Calculated properties

## Mn4CuPdNi2 (space group Cmmm), at 10 GPa
r2SCAN results
density of states within about 0.2 eV of the Fermi energy: 0.486 states/eV per atom
degree of spin polarisation around EF: -19.93 %
maximum site-projected spin moment: 3.517 Bohr magnetons

## SrCu2S2 (space group I4/mmm, #139)
optB88-vdW results
remark: without LO-TO splitting
highest optical phonon frequency at Γ: 296 cm^-1

## Pb2SrCaS4 (space group P2/m)
PET-MAD-S 1.6 (machine-learned potential) results
formation energy: -1.58 eV/atom

## LaNiRuSi2 (space group P4/nmm, #129)
PET-OMat-S (machine-learned potential) results
remark: without LO-TO splitting
highest optical phonon frequency at Γ: 370 cm^-1

## Cd2TaN3 (space group C2/m, #12)
r2SCAN results
remark: doubtful
electron effective mass m*: 0.84 m0

## Sc3Sb2Te (space group C2/c, #15)
SCAN+rVV10 results
density of states within about 0.4 eV of the Fermi energy: 0.429 states/eV per atom

## NaTbSe2 (space group R-3m, #166), biaxially strained by +1.5% in the (11-20) plane
EV93 results
maximum site-projected spin moment: 5.741 Bohr magnetons

## RhPt5Ru4 (space group P4/mmm)
r2SCAN results
remark: doubtful
density of states within about 0.2 eV of the Fermi energy: 1.358 states/eV per atom